First-principles data

crystal & symmetry & system & functional & remark & result \\
\hline
•Ga≡N3 defect near the interface of SiO2 on polar-face Al0.25Ga0.75N & - & 0.6 Å into the Al0.25Ga0.75N from interface 1, the metal face, (0001), of Al0.25Ga0.75N against SiO2, total charge 0, reaction: Ga-H → bare Ga + H on a nearby anion & HISS & one path at one site in one model; the products have a lower arrangement; not checked against measurements & reverse barrier 0.10 eV; reaction energy (final less initial state) 1.96 eV \\
SiO2(101) (α-cristobalite, 4.9 single silanols/nm²) & - & band of the Hf-Cl stretch of Cl bonded to Hf (mixed with the torsion of OH bonded to Si; one mode per cell) at the reacting site after the step O-HfCl3* + O → O-HfOCl2* + Cl (earlier: HfCl4 binds at O-H and loses Cl as HCl), lateral cell size 1.6 nm² & rev-vdW-DF2 & such values missed their lab check in r2SCAN+rVV10; the product may have lower forms; less sure, as it couples to atoms that were held & harmonic wavenumber 332 cm-1 \\
amorphous In-Ga-O with In:Ga = 1:1 & - & O atom (bonded to 2 In and 1 Ga at 1.88 to 2.13 Å), pristine structure from quench run 7 & r2SCAN & such values missed their lab check; a learned potential made the glass & quadrupole coupling C_Q of ¹⁷O 6.48 MHz; field-gradient asymmetry η 0.51 \\
clean (100)-oriented TiN surface & - & Cl atom (bonded to Ti of the surface) of the adsorbed product of the step WCl5 → WCl4* + Cl*, adsorbed at an areal density of 0.86/nm² & RPBE ΔSCF on r²SCAN+rVV10 geometries & not checked against measurements; may be in another magnetic state; the product may have lower forms & core-level Cl 2p3/2 binding-energy shift (relative to Cl bonded to H in gaseous HCl, after adding the adsorbate-free surface's work function) -6.90 eV \\
2L In2S3 (α-In2Se3 type, fourfold sides inward, AcBbA BcCaB) & - & vertical pressure Pz = 4 GPa, site labels in bottom-up order, uppercase anions & r²SCAN+rVV10 & not checked against measurements; a layer's own planes slip at some shifts, so it may keep its form only by symmetry & valence band maximum relative to the vacuum above (at 0.29 of the way from Γ to M) -7.426 eV; share of the valence band maximum on layer 1 from the bottom 100 %; share of the valence band maximum on layer 2 from the bottom 0.00 %; conduction band minimum relative to the vacuum above (at Γ) -6.016 eV; share of the conduction band minimum on layer 1 from the bottom 44 %; share of the conduction band minimum on layer 2 from the bottom 56 % \\
Zn(C2H5)2Cl* → Zn(C2H5)Cl* + C2H5* on W(110) & - & - & r²SCAN+rVV10//rev-vdW-DF2 & the same calculation in rev-vdW-DF2 missed its lab check; a bond is so stretched that an adsorbate may be little more than its pieces; the path may not begin at the reactant's pose; a reactant or product has no intact minimum; further bonds break past the saddle & activation barrier from the adsorbed reactant 0.01 eV \\
H-phase WTe2 monolayer supported on a polar α-In2Se3-like Ga2S3 monolayer & - & 1×1 on 1×1 cells, the polar layer strained to fit, the polar layer's dipole towards H-WTe2, which lies on its fourfold side & HSE06 on r²SCAN+rVV10 geometries & not checked against measurements & calculated band gap 1.5 eV \\
aqueous oxidation of the Si-Ge bond of SiH2-Ge on an edge of a ten-atom cage cut from silicon and capped with H, as on a (100) face, with Si elsewhere (a cluster model of SiGe) by peracetic acid & - & 3 extra explicit waters, c(etchant) = 1 mol/L, oxidation in one step & r²SCAN-D4/SMD//B3LYP-D4 & this method missed its lab check; the change with temperature is unreliable; a structure keeps a stray imaginary mode; ωB97M-V's barriers for Ge and SiGe are far above those from measured etch rates & log10 of the Eyring rate per bond in s⁻¹ (80 °C, 1 mol/L of etchant) 0.5 \\
pristine rutile GeO2(110) after substitution of 2 F for each of 3.7 O/nm² & - & removal of one surface atom as GeF4(g), lateral cell area of 1.07 nm² & RPBE//r²SCAN+rVV10 & not checked against measurements; an upper bound; sensitive to the slab's thickness & removal energy (at the easiest site found, with any ligands taken from the surface) 0.87 eV \\
layered hexagonal (held flat) ZnO with Al on 12.5% of the cation sites and compensating vacancies on 6.25% of the cation sites & - & stress-free, one quasi-random Zn39Al6O48 cell & r²SCAN+rVV10 & - & volume per cation site 21.74 Å³; c/a ratio 1.297 \\
threefold-coordinated Ge atom bonded to two Ge and one O, close to the GeO2/Ge(001) interface & - & 0.9 Å into the Ge from interface 1, total charge 0, reaction: Ge-H + NH3 → Ge-NH2 + H2 & r²SCAN+rVV10 + transition-state theory with a kT/h prefactor & one path at one site in one model; the bonds that change differ from those named; an end point may not be fully relaxed; may include a change elsewhere in the stack; more than one step, with one saddle converged; not checked against measurements & log10 of the zero-point-corrected reverse rate per second (at 125 °C) -11.1; log10 of the zero-point-corrected reverse rate per second (at 400 °C) -1.0 \\
monoclinic HfO2 & P21/c & In on Hf's site next to Zr on Hf's site, charge 0, spin 1/2, about C1 symmetry, nucleus: Zr with 7 O at 2.02 to 2.27 Å, part of the defect, 3.87 Å from the atom with the most spin & DD-PBE0 on HSE06 geometries & the isotropic part is numerically unsure by about 3 MHz; the isotropic part lacks core polarization & isotropic ⁹¹Zr hyperfine coupling a 0.34 MHz \\
wurtzite GaN & P63mc & interstitial Zn, neutral, 1e20 defects/cm³, 300 K, relaxation-time approximation & HSE06 (partly with r²SCAN force constants) + T-matrix and Boltzmann transport & the same calculation in r2SCAN missed its lab check & phonon frequency (below which 50% of the heat is carried) 1.8 THz; phonon mean free path (below which 50% of the heat is carried) 1200 nm \\
amorphous In-Ga-Zn oxide (In:Ga:Zn = 3:1:1) & - & O atom (bonded to 3 In and 1 Zn at 1.99 to 2.21 Å), defect-free, quenched sample 7 & HSE06 on r²SCAN geometries & such values missed their lab check; a learned potential made the glass & quadrupole coupling C_Q of ¹⁷O -1.69 MHz \\
the aqueous cleavage of the Ge-Ge bond of GeH2-Ge on an edge of a ten-atom cage cut from germanium and capped with H, as on a (100) face (a cluster model of germanium) by water & - & 3 further explicit waters, in pure water, an alternative to the lowest path found, direct path with no adduct & PBE0-D3(BJ)/SMD//B3LYP-D4 & this method missed its lab check; rough, as a constrained structure stands in for a saddle; ωB97M-V's barriers for Ge and SiGe are far above those from measured etch rates & Gibbs energy barrier at 25 °C (largest rise from the reactants or any minimum reached first) 170.1 kJ/mol \\
PF3(a) → PF2(a) + F(a) on CoSi2(110)-Co/Si & - & - & optB88-vdW//rev-vdW-DF2 & not checked against measurements & reaction energy (each species adsorbed separately) 0.02 eV \\
rutile (TiO2) & - & Mg–vacancy complex (Mg_Ti–V_O), q = 0 & r2SCAN & such values missed their lab check & initial-state O 1s binding-energy shift from the perfect crystal (one atom 2.0 Å from the defect's centre) -0.22 eV; initial-state O 1s binding-energy shift from the perfect crystal (mean over 2 atoms 2.2 Å from the defect's centre) -0.20 eV; initial-state O 1s binding-energy shift from the perfect crystal (one atom 2.3 Å from the defect's centre) -0.27 eV; initial-state O 1s binding-energy shift from the perfect crystal (one atom 3.0 Å from the defect's centre, the 3rd highest in value of 3 sorts there) -0.33 eV; initial-state O 1s binding-energy shift from the perfect crystal (mean over 3 atoms 3.0 Å from the defect's centre, the 2nd highest in value of 3 sorts there) 0.01 eV; initial-state O 1s binding-energy shift from the perfect crystal (one atom 3.0 Å from the defect's centre, the highest in value of 3 sorts there) 0.05 eV \\
zinc-blende GaSb & F-43m & interstitial Mn & r²SCAN+rVV10 with HSE06 band edges & an unsure finite-size correction; a lower state may be missing & zero phonon line (hole capture at charge +1) 0.44 eV; relaxation energy (hole capture at charge +1) 0.14 eV; mean phonon energy (hole capture at charge +1) 21 meV; lower bound on the Huang Rhys factor (hole capture at charge +1) 6.9; classical barrier to nonradiative capture (hole capture at charge +1) 0.16 eV; emission width at 300 K (hole capture at charge +1) 0.21 eV \\
zircon-type HfSiO4 & - & Fe-on-Hf substitution, lowest-energy structure taken separately for each charge & r2SCAN & the supercell may bias an open shell's anisotropy; not checked against measurements & slope of the formation energy with tensile biaxial strain in the (001) plane (charge -2, Fermi level at the valence band top) -41 meV/%; slope of the formation energy with tensile strain under uniaxial stress along [100] (charge -2, Fermi level at the valence band top) -19 meV/% \\
the reaction SiCl4* → SiCl3* + Cl* on Si-terminated NbSi2(10-12) precovered with 6.5 CH3 per nm² & - & 1.53 nm² cell & harmonic transition-state theory on RPBE//rev-vdW-DF2 & the barrier may be too high, as the path starts above the reactants' lowest state; the surface itself rearranges; may include a further rebuilding of the surface; the barrier may be too low, as DFT didn't follow the whole path; may be too fast, as any rise to the separated fragments isn't counted & log10 of the reaction probability per collision from the gas (300 °C, if the layer doesn't block it) -21.5 \\
reaction Mo(PhMe)2* + O* → Mo(PhMe)* + cyclo[C(CH3)(O)CHCHCHCHCH]* on Mo(110) precovered with 9.1 O per nm² & - & simulation cell of 1.75 nm² in the surface plane & RPBE//rev-vdW-DF2 & includes a transfer of charge that depends on the cell, and is probably overstated; the path may rise further; only an estimate, as no saddle converged & activation barrier from the separately adsorbed reactants 3.35 eV \\
Ge(100)-(2×1) slab, one SH plus one H per dimer, every SH on the same row side & - & etch step (*Ge)2(*GeH)Ge(SH) + HF(g) + H2O(g) → (*Ge)2GeF(SH) + *GeH2 + H2O(g) (HF breaking the Ge-Ge dimer bond, with H2O as the proton's relay), the site Ge atom begins bonded to S at 2.26 Å and to Ge at 2.45, 2.46, 2.50 Å, 1.28 nm² lateral cell & r²SCAN+rVV10 & - & lower bound on the transition state's imaginary frequency 107 cm-1 \\
amorphous Ga-Zn-O with Ga:Zn = 2:1 & - & Zn atom (with a share of the trapped electrons; neighbours O at 2.10, 2.12 and 2.14 Å; nearest metal Ga at 2.43 Å; 4.0 Å from the defect) at interstitial H (charge -1; as a hydroxyl; nearest metals Ga at 2.4 Å, Zn at 2.7 Å, Ga at 2.8 Å, Ga at 3.0 Å and Ga at 3.0 Å) & HSE06 on r²SCAN geometries & such values missed their lab check; a learned potential made the glass; metals trap two of the electrons & quadrupole coupling C_Q of ⁶⁷Zn -19.8 MHz; field-gradient asymmetry η 0.78 \\
amorphous Ga-Zn-O with Ga:Zn = 1:5 & - & O atom (bonded to 4 Zn; 3.57 Å from the defect) at an O vacancy (charge +2; the missing O was bonded to 2 Ga and 1 Zn; nearest metals Ga at 2.1 Å, Zn at 2.6 Å, Zn at 3.0 Å, Ga at 3.3 Å and Zn at 3.4 Å) & r2SCAN & not checked against measurements; a learned potential made the glass; without the cell's charged background, about 0.2 eV higher per unit of positive charge; with the core hole its sign may differ & initial-state O 1s binding-energy shift (relative to its element's mean in the defect-free film) -0.17 eV; initial-state O 1s binding-energy shift (relative to the same atom without the defect) 0.33 eV \\